Relaxed structures from a DFT study of Si on C's site near the interface of SiO2 on 4H-SiC(11-20)

They can include metastable forms and reference structures, such as a clean host or a free molecule. Learned potentials proposed many of the starting structures, and made any amorphous part.

A periodic cell (C79H4O57Si107, charge +2), relaxed in HSE06:
247
Lattice="10.6618 0 0 0 10.0772 0 0.455 0.5969 26.1351" pbc="T T T"
C 8.1 2.102 0.546
Si 2.806 0.142 0.63
C 2.841 2.066 0.576
Si 8.113 0.202 0.745
Si 4.572 5.185 0.748
C 4.555 7.068 0.692
Si 6.344 7.61 0.686
C 6.413 9.51 0.652
Si 1.033 2.622 0.767
Si 6.328 2.715 0.785
C 0.935 4.517 0.787
C 6.333 4.584 0.841
Si 9.923 5.34 0.799
C 10.055 7.209 0.765
C 1.086 9.502 0.766
Si 1.181 7.658 0.904
Si 9.022 2.714 2.14
Si 5.447 0.131 2.182
Si 0.128 0.157 2.23
Si 3.7 2.651 2.184
C 7.274 7.092 2.241
Si 9.048 7.756 2.247
C 3.673 9.602 2.21
C 9.018 9.642 2.25
C 0.122 2.04 2.26
C 5.46 2.018 2.271
C 3.683 4.534 2.258
C 9.027 4.603 2.28
Si 1.912 5.145 2.292
Si 7.251 5.209 2.32
Si 3.718 7.7 2.267
C 1.986 7.014 2.387
Si 2.796 0.149 3.75
C 2.789 2.039 3.741
C 8.131 2.069 3.725
C 6.355 9.596 3.742
Si 8.124 0.177 3.764
Si 1.01 2.66 3.786
Si 6.349 2.663 3.782
C 1.013 4.541 3.822
C 6.346 4.552 3.823
Si 4.577 5.18 3.786
Si 9.91 5.194 3.806
C 4.612 7.079 3.792
C 9.915 7.094 3.795
Si 1.033 7.7 3.824
Si 6.377 7.713 3.771
C 1.026 9.589 3.772
Si 0.127 0.146 5.3
Si 5.458 0.145 5.282
C 0.121 2.035 5.319
C 5.457 2.036 5.317
Si 3.681 2.66 5.281
Si 9.012 2.671 5.281
C 3.683 4.549 5.322
C 9.014 4.556 5.332
Si 1.912 5.181 5.327
Si 7.24 5.186 5.331
C 7.25 7.08 5.319
Si 3.694 7.702 5.309
Si 9.018 7.712 5.31
C 3.684 9.589 5.3
C 9.009 9.602 5.306
C 1.92 7.075 5.352
C 2.788 2.034 6.829
C 8.117 2.041 6.833
Si 1.012 2.66 6.837
Si 6.343 2.661 6.84
Si 4.575 5.18 6.842
Si 9.906 5.185 6.844
Si 6.349 7.702 6.835
C 1.014 9.589 6.849
C 6.343 9.59 6.835
Si 2.79 10.218 6.828
Si 8.117 10.226 6.827
C 1.016 4.547 6.863
C 6.347 4.549 6.865
C 4.577 7.074 6.855
C 9.907 7.08 6.851
Si 1.019 7.702 6.852
C 5.449 2.032 8.387
C 10.779 2.035 8.383
Si 3.676 2.653 8.353
Si 9.005 2.662 8.361
C 3.683 4.543 8.385
C 9.013 4.549 8.382
Si 1.912 5.179 8.372
Si 7.239 5.18 8.376
C 1.908 7.072 8.391
C 7.235 7.074 8.382
Si 3.681 7.695 8.372
Si 9.008 7.703 8.36
C 3.674 9.581 8.383
C 9.003 9.591 8.377
Si 5.448 10.217 8.361
Si 10.779 10.221 8.368
C 2.782 2.022 9.896
C 8.106 2.036 9.913
Si 1.009 2.656 9.896
Si 6.335 2.653 9.911
C 1.023 4.545 9.92
C 6.352 4.54 9.924
Si 4.582 5.17 9.899
Si 9.909 5.181 9.886
C 4.563 7.061 9.923
C 9.902 7.075 9.902
Si 1.012 7.701 9.892
Si 6.332 7.696 9.894
C 1.003 9.587 9.927
C 6.329 9.584 9.913
Si 2.782 10.204 9.907
Si 8.102 10.222 9.891
C 10.755 2.042 11.444
Si 3.674 2.63 11.409
Si 8.99 2.66 11.431
C 9.03 4.544 11.431
Si 1.94 5.18 11.411
Si 7.25 5.171 11.431
C 1.9 7.071 11.45
C 7.228 7.065 11.43
Si 8.979 7.712 11.39
C 8.984 9.598 11.439
Si 5.438 10.211 11.44
Si 10.756 10.233 11.433
C 5.446 2.027 11.473
C 3.698 4.524 11.453
Si 3.683 7.674 11.453
C 3.67 9.554 11.473
C 2.737 1.962 12.899
Si 1.012 2.637 12.941
Si 9.923 5.214 12.911
C 9.847 7.088 12.925
Si 0.9 7.75 12.869
C 8.096 2.035 13.007
Si 6.336 2.635 13.015
C 1.07 4.542 12.978
C 6.4 4.529 13.009
Si 4.635 5.111 12.96
C 4.615 6.995 12.976
Si 6.369 7.703 12.951
C 0.959 9.621 13.016
C 6.314 9.584 12.978
Si 2.749 10.153 12.987
Si 8.091 10.214 12.972
Si 3.606 2.459 14.409
Si 9 2.759 14.434
Si 2.133 4.938 14.398
C 10.742 2.119 14.485
C 9.065 4.644 14.462
Si 7.289 5.291 14.477
C 7.258 7.147 14.51
Si 8.989 7.734 14.458
C 9.012 9.576 14.475
Si 10.69 10.309 14.52
C 5.385 1.944 14.551
C 3.821 4.351 14.554
Si 3.948 7.553 14.579
C 3.67 9.431 14.555
Si 5.469 10.133 14.556
Si 1.689 7.195 14.931
H 8.487 9.922 15.373
H 2.916 2.049 15.64
O 1.114 5.618 15.591
O 5.534 2.579 15.844
O 0.494 2.722 15.766
O 6.471 4.925 15.838
Si 10.012 5.434 15.836
O 9.722 7.026 15.804
O 6.228 9.44 15.83
O 4.856 7.217 15.89
O 3.167 9.711 15.895
O 8.629 2.418 16.012
Si 5.059 4.156 16.005
Si 6.388 7.813 16.042
O 0.589 9.973 16.029
Si 1.783 8.953 16.339
Si 9.915 2.908 16.897
O 9.914 4.545 17.163
O 4.355 4.537 17.375
O 7.085 7.51 17.459
O 1.607 8.055 17.628
O 9.998 2.181 18.291
Si 4.498 4.354 18.983
Si 7.242 8.143 18.974
O 8.665 8.928 19.011
O 5.89 9.017 19.152
O 3.971 2.899 19.323
Si 1.711 8.025 19.255
O 6.043 4.486 19.382
O 3.296 8.173 19.45
O 3.905 0.462 19.718
O 3.615 5.444 19.733
O 0.654 9.166 19.653
Si 9.395 2.273 19.812
O 7.856 2.709 19.782
O 1.334 6.636 19.981
Si 4.507 9.094 19.983
Si 9.779 9.364 20.128
O 7.286 7.107 20.188
Si 3.342 1.815 20.314
O 1.742 1.999 20.282
O 9.538 0.828 20.461
Si 6.909 3.762 20.549
O 10.233 3.316 20.694
Si 2.458 5.782 20.81
Si 1.029 3.027 21.317
O 7.773 4.872 21.314
O 1.806 4.44 21.388
O 9.631 8.553 21.483
O 4.743 8.689 21.517
O 5.95 3.106 21.637
Si 7.227 6.349 21.62
O 3.722 1.917 21.867
O 3.096 6.647 22.015
O 5.7 6.342 22.162
Si 4.485 7.375 22.433
Si 5.061 2.268 22.681
O 1.003 2.342 22.781
O 8.151 6.973 22.778
Si 8.943 8.368 22.917
O 5.862 0.945 23.072
O 7.897 9.534 23.248
Si 7.155 0.672 23.999
O 8.075 2.009 23.969
O 4.633 3.066 24.003
O 4.452 7.85 23.962
O 10.126 8.283 24.012
O 10.039 3.76 24.081
Si 0.86 3.135 24.182
O 2.237 4.004 24.352
O 7.593 4.543 24.469
Si 8.646 3.289 24.78
Si 3.663 3.687 25.123
Si 3.969 8.329 25.415
Si 10.304 8.976 25.449
Si 7.768 5.777 25.535
O 7.446 7.397 25.497
O 3.874 9.965 25.5
O 6.461 10.503 25.461
O 0.773 2.436 25.641
O 4.297 5.118 25.571
O 0.97 9.941 25.563
O 9.148 10.103 25.567
O 9.376 5.636 25.706
O 2.479 7.728 25.725
H 6.006 2.887 25.758
H 1.915 5.519 26.054

A periodic cell (C79H4O57Si107, charge +2), relaxed in HSE06:
247
Lattice="10.6618 0 0 0 10.0772 0 0.455 0.5969 26.1351" pbc="T T T"
C 8.112 2.098 0.549
Si 2.81 0.131 0.623
C 2.857 2.058 0.579
C 6.421 9.5 0.632
Si 8.121 0.194 0.733
C 4.553 7.064 0.672
Si 6.346 7.602 0.681
Si 1.049 2.62 0.775
Si 6.339 2.708 0.792
C 0.943 4.514 0.8
C 6.34 4.577 0.847
Si 4.578 5.181 0.752
Si 9.93 5.335 0.809
C 10.052 7.205 0.759
C 1.085 9.497 0.761
Si 1.18 7.653 0.902
Si 9.029 2.712 2.146
Si 5.449 0.13 2.172
Si 0.13 0.155 2.23
Si 3.706 2.649 2.189
C 7.269 7.09 2.248
Si 9.046 7.755 2.248
C 3.674 9.599 2.209
C 0.13 2.039 2.268
C 5.466 2.017 2.279
C 3.686 4.535 2.268
C 9.029 4.603 2.294
Si 1.914 5.146 2.306
Si 7.252 5.207 2.331
Si 3.717 7.698 2.26
C 9.017 9.642 2.251
C 1.982 7.016 2.397
C 2.791 2.043 3.748
C 8.132 2.072 3.735
C 6.352 9.6 3.744
Si 2.796 0.151 3.751
Si 8.122 0.18 3.768
Si 1.01 2.664 3.794
Si 6.349 2.666 3.792
C 1.012 4.547 3.841
C 6.343 4.556 3.839
Si 4.573 5.184 3.8
Si 9.906 5.199 3.823
C 4.604 7.084 3.802
C 9.908 7.099 3.809
Si 1.029 7.704 3.839
Si 6.372 7.716 3.781
C 1.023 9.592 3.78
Si 0.122 0.153 5.307
Si 5.453 0.152 5.288
C 0.117 2.043 5.327
C 5.453 2.044 5.329
Si 3.676 2.668 5.29
Si 9.007 2.679 5.293
C 3.675 4.559 5.343
C 7.238 7.09 5.341
Si 3.685 7.709 5.326
Si 9.009 7.72 5.329
C 3.678 9.597 5.308
C 9.002 9.611 5.32
C 9.006 4.566 5.355
Si 1.902 5.19 5.352
Si 7.23 5.195 5.351
C 1.908 7.084 5.383
Si 8.109 0.161 6.843
C 2.778 2.048 6.838
C 8.107 2.054 6.849
Si 1.002 2.674 6.843
Si 2.782 10.229 6.834
Si 6.332 2.674 6.854
C 1.003 4.564 6.896
C 6.332 4.563 6.891
Si 4.559 5.194 6.87
Si 9.89 5.199 6.873
C 4.559 7.087 6.887
C 9.89 7.094 6.885
Si 1.005 7.714 6.891
Si 6.334 7.715 6.86
C 1.005 9.6 6.863
C 6.334 9.602 6.85
C 5.433 2.051 8.402
C 10.764 2.053 8.384
Si 3.661 2.674 8.361
Si 8.988 2.68 8.378
C 3.66 4.562 8.421
C 8.991 4.568 8.417
Si 1.887 5.199 8.418
Si 7.214 5.2 8.408
C 7.211 7.094 8.421
Si 3.66 7.711 8.411
Si 8.989 7.721 8.399
C 3.663 9.598 8.391
C 8.991 9.61 8.403
Si 5.437 10.234 8.374
Si 10.769 10.233 8.378
C 1.884 7.09 8.458
C 2.763 2.046 9.902
C 8.08 2.058 9.934
Si 0.988 2.685 9.886
Si 6.313 2.68 9.924
Si 4.544 5.198 9.946
Si 9.872 5.207 9.932
Si 6.306 7.719 9.936
C 0.992 9.6 9.936
C 6.316 9.607 9.933
Si 2.772 10.222 9.908
Si 8.087 10.241 9.919
C 0.993 4.577 9.979
C 6.315 4.566 9.959
C 4.53 7.084 9.981
C 9.868 7.1 9.96
Si 0.984 7.717 9.98
C 10.706 2.042 11.394
Si 3.662 2.672 11.401
Si 8.956 2.693 11.445
Si 10.738 10.235 11.425
C 5.432 2.061 11.492
C 3.65 4.559 11.511
C 8.969 4.578 11.48
Si 1.891 5.212 11.509
Si 7.181 5.21 11.48
C 7.18 7.1 11.494
Si 3.644 7.696 11.523
Si 8.954 7.736 11.458
C 3.67 9.576 11.459
C 8.965 9.623 11.481
Si 5.438 10.239 11.459
C 1.856 7.105 11.601
Si 0.975 2.647 12.823
C 2.705 1.982 12.864
Si 2.755 10.172 12.945
Si 6.317 2.696 13.03
C 0.984 4.52 13.03
Si 9.863 5.246 12.962
C 9.831 7.124 13.009
Si 6.302 7.744 13.018
C 6.315 9.63 13.014
C 0.96 9.672 12.988
Si 8.107 10.255 13.031
C 8.085 2.081 13.053
C 6.302 4.587 13.067
Si 4.499 5.163 13.069
C 4.506 7.059 13.113
Si 0.889 7.806 13.114
Si 3.62 2.476 14.321
C 10.769 2.202 14.403
C 5.377 2.002 14.546
Si 9.012 2.816 14.456
C 8.98 4.694 14.526
Si 7.193 5.354 14.53
Si 8.96 7.806 14.513
C 3.642 9.592 14.527
Si 10.822 10.37 14.515
C 7.226 7.215 14.559
C 9.104 9.655 14.561
Si 5.439 10.197 14.567
C 3.614 4.328 14.665
Si 1.764 4.45 14.68
Si 3.818 7.709 14.743
O 0.69 3.051 15.549
Si 1.681 7.285 15.501
H 8.57 10.008 15.452
H 2.915 1.918 15.564
O 1.016 5.626 15.598
O 5.523 2.618 15.841
O 6.254 9.541 15.822
O 1.154 10.093 15.792
O 6.308 5.011 15.857
Si 9.92 5.539 15.866
O 9.654 7.115 15.884
O 4.831 7.375 15.976
Si 2.773 10.249 16.023
O 8.818 2.434 16.066
Si 4.946 4.156 16.055
Si 6.362 7.916 16.076
Si 10.026 3.055 16.934
O 1.565 7.578 17.092
O 9.922 4.652 17.203
O 3.403 10.375 17.386
O 4.267 4.438 17.456
O 7.059 7.557 17.468
O 10.243 2.299 18.277
Si 1.739 7.755 18.745
Si 4.56 4.112 19.027
O 3.308 8.026 19.018
Si 7.129 8.209 18.979
O 8.568 8.944 19.022
O 5.794 9.126 19.071
O 0.584 8.809 19.165
O 4.202 2.578 19.271
O 6.123 4.323 19.31
O 1.469 6.419 19.637
Si 9.533 2.204 19.784
O 7.979 2.606 19.755
Si 4.356 8.979 19.821
O 3.675 5.085 19.919
Si 9.88 9.225 19.944
O 3.509 10.291 20.048
O 9.847 0.722 20.237
O 7.117 7.139 20.164
Si 3.342 1.744 20.341
O 1.803 2.203 20.255
Si 7.022 3.688 20.508
Si 2.438 5.702 20.748
O 10.205 3.24 20.788
O 7.808 4.902 21.204
O 4.724 8.459 21.302
Si 1.031 3.067 21.375
O 9.794 8.535 21.387
O 1.622 4.552 21.503
Si 7.189 6.343 21.577
O 6.107 3.057 21.653
O 3.775 2.033 21.86
O 3.041 6.628 21.923
O 5.7 6.256 22.225
Si 4.452 7.293 22.37
Si 5.132 2.277 22.674
O 8.169 7.025 22.658
O 1.053 2.309 22.805
Si 9.02 8.387 22.802
O 5.876 0.913 23.059
O 7.996 9.583 23.138
O 4.384 7.86 23.883
Si 7.194 0.647 23.96
O 8.079 2.008 23.974
O 4.7 3.068 24.009
O 10.141 8.284 23.969
O 10.064 3.74 24.083
Si 0.888 3.116 24.196
O 2.269 3.979 24.364
O 7.613 4.543 24.465
Si 8.663 3.284 24.779
Si 3.7 3.668 25.119
Si 3.962 8.318 25.37
Si 10.306 8.961 25.42
O 6.488 10.443 25.419
Si 7.779 5.767 25.541
O 7.456 7.387 25.495
O 3.876 9.954 25.491
O 4.31 5.108 25.577
O 0.97 9.933 25.559
O 9.151 10.089 25.553
O 0.785 2.428 25.658
O 9.385 5.618 25.718
O 2.478 7.718 25.725
H 6.022 2.859 25.768
H 1.926 5.514 26.068

A periodic cell (C79H4O57Si107, charge +1, net moment 1 μB), relaxed in HSE06:
247
Lattice="10.6618 0 0 0 10.0772 0 0.455 0.5969 26.1351" pbc="T T T"
C 8.108 2.105 0.548
Si 2.806 0.138 0.626
C 2.841 2.064 0.592
C 6.418 9.509 0.624
Si 8.118 0.201 0.73
Si 4.574 5.185 0.746
C 4.55 7.07 0.668
Si 6.343 7.611 0.677
Si 1.036 2.624 0.776
Si 6.336 2.716 0.791
C 0.939 4.52 0.795
C 6.337 4.586 0.843
Si 9.926 5.342 0.805
C 10.052 7.212 0.756
C 1.083 9.503 0.76
Si 1.178 7.659 0.901
Si 9.025 2.719 2.147
Si 5.45 0.137 2.17
Si 0.128 0.161 2.23
Si 3.703 2.656 2.193
C 7.27 7.098 2.241
Si 9.047 7.762 2.246
C 3.675 9.606 2.206
C 9.015 9.649 2.246
C 0.125 2.045 2.27
C 5.464 2.025 2.277
C 3.686 4.542 2.263
C 9.029 4.61 2.288
Si 1.914 5.152 2.301
Si 7.252 5.215 2.326
Si 3.719 7.704 2.258
C 1.984 7.022 2.39
C 2.793 2.049 3.749
C 8.134 2.079 3.733
C 6.356 9.607 3.739
Si 2.8 0.157 3.752
Si 8.126 0.186 3.768
Si 1.013 2.67 3.797
Si 6.352 2.672 3.792
C 1.016 4.552 3.832
C 6.348 4.563 3.832
Si 4.577 5.191 3.795
Si 9.91 5.205 3.818
C 4.609 7.09 3.794
C 9.913 7.106 3.801
Si 1.034 7.71 3.836
Si 6.377 7.723 3.777
C 1.027 9.599 3.775
Si 0.13 0.159 5.309
Si 5.461 0.158 5.289
C 0.124 2.05 5.33
C 5.46 2.051 5.327
Si 3.683 2.675 5.293
Si 9.014 2.685 5.295
C 3.684 4.566 5.334
C 9.014 4.572 5.345
Si 1.911 5.196 5.344
Si 7.239 5.201 5.345
C 7.247 7.097 5.331
Si 3.694 7.715 5.323
Si 9.018 7.726 5.326
C 3.686 9.604 5.303
C 9.01 9.617 5.314
C 1.917 7.09 5.371
Si 2.793 0.159 6.836
Si 8.121 0.166 6.845
C 2.79 2.054 6.839
C 8.12 2.059 6.846
C 6.346 9.608 6.844
Si 1.013 2.679 6.854
Si 6.344 2.68 6.856
C 1.016 4.568 6.879
C 6.346 4.569 6.88
Si 4.573 5.199 6.862
Si 9.904 5.204 6.865
C 4.573 7.094 6.874
C 9.904 7.1 6.873
Si 1.019 7.721 6.885
Si 6.348 7.721 6.856
C 1.016 9.608 6.858
C 5.451 2.057 8.399
C 10.78 2.058 8.398
Si 3.676 2.679 8.368
Si 9.005 2.684 8.382
C 3.681 4.569 8.405
C 9.01 4.572 8.401
Si 1.907 5.204 8.399
Si 7.235 5.204 8.4
C 1.902 7.097 8.438
C 7.23 7.099 8.407
Si 3.678 7.718 8.406
Si 9.007 7.725 8.395
C 3.678 9.605 8.385
C 9.006 9.614 8.396
Si 5.453 10.239 8.377
Si 10.784 10.241 8.383
C 2.781 2.053 9.903
C 8.106 2.061 9.93
Si 1.006 2.684 9.921
Si 6.335 2.683 9.929
C 1.018 4.576 9.939
C 6.346 4.57 9.945
Si 4.574 5.202 9.932
Si 9.901 5.208 9.917
C 9.891 7.102 9.943
Si 6.33 7.723 9.932
C 1.008 9.613 9.93
C 6.337 9.612 9.927
Si 2.789 10.231 9.911
Si 8.109 10.244 9.922
C 4.556 7.092 9.964
Si 1.006 7.728 9.967
Si 3.672 2.677 11.414
Si 1.92 5.22 11.449
Si 10.768 10.245 11.444
C 5.444 2.063 11.485
C 10.751 2.062 11.464
Si 8.989 2.686 11.454
C 3.689 4.569 11.482
C 9.014 4.575 11.456
Si 7.235 5.209 11.463
C 7.21 7.102 11.48
Si 3.667 7.706 11.511
Si 8.986 7.737 11.455
C 3.686 9.589 11.453
C 8.991 9.623 11.474
Si 5.455 10.243 11.46
C 1.883 7.109 11.552
C 2.723 2.002 12.882
Si 9.914 5.242 12.943
Si 2.77 10.189 12.95
C 8.091 2.061 13.025
Si 0.999 2.688 12.965
Si 6.334 2.685 13.027
C 1.041 4.566 12.982
C 6.376 4.581 13.034
Si 4.6 5.175 13.02
C 9.86 7.114 12.992
Si 6.328 7.744 13.013
C 0.989 9.641 12.98
C 6.333 9.627 13.008
Si 8.126 10.236 13.031
C 4.535 7.07 13.09
Si 0.934 7.764 13.11
Si 3.611 2.535 14.347
Si 2.112 5.155 14.355
C 5.37 2.004 14.544
C 10.737 2.134 14.509
Si 8.994 2.775 14.451
C 9.038 4.657 14.484
Si 7.267 5.331 14.513
C 7.249 7.191 14.546
Si 8.994 7.749 14.521
C 3.655 9.586 14.515
Si 10.818 10.322 14.5
C 3.761 4.385 14.59
C 9.112 9.596 14.557
Si 5.444 10.196 14.562
Si 3.789 7.686 14.734
H 8.587 9.968 15.446
H 2.889 1.977 15.578
O 1.06 5.578 15.623
Si 1.623 7.322 15.559
O 5.502 2.623 15.844
O 0.468 2.693 15.818
O 6.251 9.512 15.811
O 1.157 10.019 15.777
O 6.417 4.978 15.86
Si 9.997 5.42 15.863
O 9.681 7.011 15.869
O 4.835 7.335 15.943
O 8.595 2.417 16.016
Si 5.013 4.193 16.023
Si 2.764 10.23 16.008
Si 6.365 7.887 16.053
Si 9.872 2.907 16.915
O 9.855 4.534 17.19
O 1.513 7.531 17.172
O 4.326 4.48 17.427
O 3.397 10.338 17.372
O 7.044 7.551 17.467
O 9.937 2.172 18.301
Si 1.694 7.767 18.791
Si 4.536 4.15 19.004
Si 7.119 8.204 18.971
O 8.549 8.96 19.033
O 3.269 8.024 19.057
O 5.776 9.107 19.078
O 0.566 8.858 19.208
O 4.154 2.622 19.271
O 6.087 4.347 19.362
O 1.402 6.462 19.721
Si 9.407 2.161 19.843
Si 4.335 8.978 19.82
O 7.848 2.531 19.934
O 3.622 5.126 19.87
Si 9.849 9.232 19.977
O 3.526 10.314 20.03
O 1.76 2.174 20.244
O 7.12 7.15 20.178
Si 3.311 1.757 20.327
O 9.777 0.707 20.372
Si 6.949 3.706 20.581
O 10.158 3.236 20.76
Si 2.405 5.702 20.758
O 7.79 4.907 21.237
Si 0.98 3.053 21.348
O 4.684 8.465 21.312
O 9.767 8.479 21.393
O 1.605 4.524 21.49
Si 7.176 6.354 21.588
O 6 3.166 21.742
O 3.729 2.017 21.862
O 3.029 6.592 21.954
O 5.684 6.266 22.227
Si 4.43 7.291 22.372
Si 5.072 2.271 22.692
O 8.136 7.025 22.697
O 1.013 2.314 22.794
Si 9.003 8.379 22.811
O 5.871 0.922 23.034
O 7.99 9.589 23.14
Si 7.181 0.656 23.946
O 4.376 7.865 23.885
O 8.069 2.015 23.97
O 10.132 8.287 23.974
O 4.647 3.002 24.057
O 10.05 3.752 24.087
Si 0.871 3.12 24.185
O 2.249 3.987 24.363
O 7.603 4.549 24.467
Si 8.65 3.29 24.777
Si 3.67 3.669 25.137
Si 3.958 8.325 25.37
Si 10.304 8.968 25.419
O 6.482 10.451 25.409
Si 7.774 5.777 25.536
O 7.452 7.396 25.492
O 3.871 9.962 25.492
O 4.303 5.106 25.574
O 0.97 9.938 25.556
O 9.153 10.1 25.552
O 0.777 2.434 25.653
O 9.381 5.632 25.712
O 2.474 7.725 25.723
H 6.021 2.868 25.767
H 1.918 5.518 26.06

A periodic cell (C79H4O57Si107), relaxed in HSE06:
247
Lattice="10.6618 0 0 0 10.0772 0 0.455 0.5969 26.1351" pbc="T T T"
C 8.112 2.115 0.546
Si 2.805 0.145 0.623
C 2.831 2.072 0.602
C 4.547 7.077 0.649
C 6.421 9.518 0.608
Si 8.122 0.209 0.724
Si 4.575 5.19 0.739
Si 6.342 7.62 0.67
Si 1.028 2.632 0.773
Si 6.339 2.725 0.79
C 0.939 4.529 0.796
C 6.339 4.596 0.843
Si 9.926 5.353 0.808
C 10.051 7.221 0.753
C 1.081 9.512 0.757
Si 1.177 7.669 0.901
Si 5.452 0.15 2.162
Si 0.13 0.172 2.231
Si 3.701 2.668 2.197
Si 9.025 2.73 2.151
C 7.269 7.111 2.236
Si 3.721 7.713 2.25
Si 9.047 7.774 2.245
C 3.677 9.616 2.2
C 9.016 9.661 2.242
C 5.465 2.038 2.275
C 0.124 2.056 2.27
C 3.688 4.554 2.26
C 9.031 4.623 2.291
Si 1.915 5.163 2.304
Si 7.253 5.227 2.328
C 1.985 7.034 2.389
C 8.136 2.093 3.733
C 6.358 9.621 3.732
Si 2.804 0.171 3.753
Si 8.129 0.2 3.768
C 2.797 2.064 3.753
Si 1.015 2.684 3.802
Si 6.353 2.686 3.795
C 1.019 4.567 3.836
C 6.351 4.577 3.832
Si 4.579 5.205 3.798
Si 9.913 5.219 3.823
C 4.611 7.105 3.788
C 9.916 7.121 3.799
Si 1.038 7.724 3.839
Si 6.379 7.737 3.777
C 1.03 9.614 3.774
Si 0.136 0.176 5.314
Si 5.466 0.175 5.291
C 0.13 2.067 5.336
C 5.464 2.068 5.328
Si 3.686 2.692 5.302
Si 9.018 2.702 5.301
C 3.688 4.583 5.337
C 9.019 4.59 5.348
C 7.251 7.114 5.328
Si 3.699 7.732 5.325
Si 9.024 7.743 5.33
C 3.691 9.621 5.301
C 9.015 9.634 5.312
Si 1.914 5.212 5.356
Si 7.242 5.217 5.351
C 1.921 7.108 5.372
Si 2.801 0.179 6.842
Si 8.13 0.185 6.849
C 2.796 2.075 6.844
C 8.126 2.079 6.845
C 6.353 9.628 6.841
Si 1.018 2.699 6.87
Si 6.349 2.699 6.863
C 1.022 4.589 6.892
C 6.351 4.588 6.883
Si 4.577 5.219 6.874
Si 9.909 5.222 6.876
C 4.58 7.114 6.873
C 9.911 7.119 6.872
Si 1.027 7.739 6.895
Si 6.356 7.74 6.861
C 1.023 9.628 6.858
C 5.457 2.079 8.401
C 10.789 2.082 8.413
Si 3.681 2.704 8.381
Si 9.012 2.705 8.389
C 3.686 4.593 8.415
C 9.016 4.594 8.407
Si 1.911 5.225 8.427
Si 7.24 5.225 8.412
C 1.91 7.12 8.444
C 7.239 7.12 8.406
Si 3.687 7.74 8.414
Si 9.019 7.745 8.402
C 3.689 9.629 8.383
C 9.017 9.634 8.393
Si 5.463 10.262 8.382
Si 10.795 10.263 8.392
C 2.787 2.082 9.911
C 8.114 2.082 9.924
Si 6.341 2.707 9.939
Si 9.906 5.228 9.937
C 9.906 7.122 9.942
Si 6.343 7.747 9.939
C 1.023 9.639 9.929
C 6.351 9.637 9.924
Si 2.802 10.26 9.917
Si 8.125 10.265 9.928
Si 1.012 2.716 9.953
C 1.024 4.605 9.969
C 6.349 4.595 9.95
Si 4.574 5.228 9.956
C 4.567 7.119 9.963
Si 1.02 7.75 9.986
Si 3.669 2.715 11.432
C 3.705 9.622 11.446
Si 10.788 10.285 11.449
C 5.442 2.092 11.487
C 10.763 2.101 11.499
Si 8.997 2.709 11.454
C 3.688 4.604 11.503
C 9.013 4.597 11.465
Si 1.916 5.24 11.518
Si 7.235 5.236 11.48
C 7.228 7.128 11.474
Si 3.685 7.738 11.519
Si 9.008 7.751 11.464
C 9.019 9.637 11.465
Si 5.474 10.272 11.465
C 1.905 7.135 11.568
C 2.724 2.048 12.897
Si 2.798 10.247 12.944
C 8.085 2.056 12.977
Si 0.996 2.74 13.046
Si 6.342 2.73 13.021
C 6.351 4.62 13.036
Si 9.923 5.243 12.979
C 9.886 7.121 12.983
Si 6.36 7.766 13.015
C 1.017 9.678 12.956
C 6.368 9.651 12.999
Si 8.159 10.232 13.029
C 1.056 4.613 13.058
Si 4.56 5.207 13.074
C 4.561 7.118 13.085
Si 0.954 7.814 13.106
Si 3.634 2.579 14.356
Si 8.944 2.752 14.419
C 5.407 2.072 14.547
C 8.985 4.619 14.472
Si 7.255 5.339 14.521
C 7.286 7.202 14.544
Si 9.055 7.69 14.545
C 3.756 9.728 14.478
Si 10.838 10.307 14.487
C 10.682 2.093 14.564
C 3.72 4.414 14.631
C 9.15 9.551 14.562
Si 5.519 10.282 14.552
Si 1.957 5.124 14.672
Si 3.876 7.878 14.687
Si 1.838 7.276 15.327
H 8.634 9.942 15.446
H 2.897 2.002 15.583
O 1.224 9.986 15.719
O 9.773 6.863 15.825
O 6.333 9.578 15.791
O 8.387 2.317 15.911
O 5.511 2.67 15.859
O 0.869 4.791 15.861
O 6.381 5.039 15.865
Si 9.964 5.231 15.924
O 4.874 7.455 15.922
O 10.914 2.38 15.992
Si 4.99 4.231 16.029
Si 6.416 7.947 16.029
Si 2.81 10.266 15.971
Si 9.588 2.76 16.93
O 1.574 7.418 16.977
O 9.477 4.377 17.218
O 3.429 10.308 17.348
O 7.085 7.591 17.449
O 4.354 4.469 17.473
O 9.566 2.01 18.314
Si 1.716 7.665 18.595
O 3.277 7.973 18.942
Si 4.588 4.082 19.023
Si 7.116 8.207 18.962
O 0.555 8.719 19.084
O 8.54 8.969 19.077
O 5.765 9.103 19.062
O 4.199 2.553 19.291
O 6.149 4.233 19.38
O 1.469 6.36 19.555
Si 4.293 8.95 19.739
Si 9.332 2.048 19.911
O 3.699 5.047 19.935
Si 9.907 9.161 19.94
O 3.431 10.254 19.976
O 7.104 7.122 20.15
O 1.778 2.188 20.222
O 7.791 2.366 20.247
Si 3.306 1.7 20.313
O 9.898 0.632 20.394
O 10.147 3.191 20.688
Si 6.926 3.658 20.684
Si 2.418 5.673 20.686
O 4.637 8.455 21.248
Si 0.963 3.059 21.299
O 7.765 4.892 21.285
O 1.56 4.541 21.438
O 9.832 8.407 21.369
Si 7.155 6.356 21.576
O 5.887 3.254 21.828
O 3.725 1.89 21.862
O 2.992 6.594 21.893
O 5.663 6.295 22.221
Si 4.388 7.3 22.325
Si 5.036 2.227 22.709
O 8.119 7.048 22.674
O 1.003 2.349 22.767
Si 9.036 8.371 22.774
O 5.916 0.918 23.005
O 8.053 9.613 23.102
O 4.322 7.882 23.845
Si 7.221 0.656 23.923
O 8.091 2.026 23.967
O 10.139 8.279 23.967
O 4.586 2.899 24.096
O 10.051 3.778 24.084
Si 0.872 3.143 24.165
O 2.249 4.01 24.357
O 7.604 4.558 24.469
Si 8.658 3.304 24.778
Si 3.655 3.66 25.147
Si 3.948 8.333 25.346
Si 10.306 8.97 25.41
O 6.501 10.445 25.381
Si 7.775 5.786 25.536
O 7.453 7.404 25.485
O 3.869 9.971 25.485
O 9.156 10.105 25.544
O 0.781 2.452 25.636
O 4.32 5.09 25.564
O 0.969 9.946 25.551
O 9.381 5.641 25.715
O 2.468 7.733 25.72
H 6.028 2.875 25.762
H 1.918 5.527 26.061
